Calculated properties

| crystal | symmetry | case | theory | remark | result |
|---|---|---|---|---|---|
| RhNi2Te6(10-10) slab | #162 | 11.6 Å thick film | hybrid DFT (HSE06) | doubtful: the cells may differ in a second way, such as a distortion that only some of them made, so their differences needn't come from the stated change | density of states within about 0.2 eV of the Fermi energy 0.291 states/eV per atom |
| L10 TaIr(110) slab | - | 10.1 Å thick film | hybrid DFT (HSE06) | - | density of states within about 0.2 eV of the Fermi energy 0.844 states/eV per atom |
| Sc4TiAs5 | I4/m | (100) surface, 8.4 Å film | hybrid DFT (HSE06) | - | density of states within about 0.2 eV of the Fermi energy 0.334 states/eV per atom |
| BaMgCu2 | R-3m | (11-20) surface, 6.8 Å film | TM | doubtful | density of states within about 0.2 eV of the Fermi energy 0.524 states/eV per atom |
| LaRuAsO | P4/nmm | (100) surface, 6.1 Å film | DFT-PBEsol | - | density of states within about 0.2 eV of the Fermi energy 0.556 states/eV per atom |
| Ag3Cu | - | (110) film, about 8 Å thick ({100} on the underlying cubic axes) | HSE12s | doubtful | density of states within about 0.2 eV of the Fermi energy 0.300 states/eV per atom |
| Ti3MoC4 | #139 | - | hybrid DFT (HSE06) | - | density of states within about 0.2 eV of the Fermi energy 0.231 states/eV per atom |
| Co4Pt(110) slab | #87 | 8.0 Å thick film | hybrid DFT (HSE06) | - | density of states within about 0.2 eV of the Fermi energy 0.261 states/eV per atom; spin polarization near the Fermi level -10.97 %; largest local magnetic moment (spin contribution) 2.433 Bohr magnetons |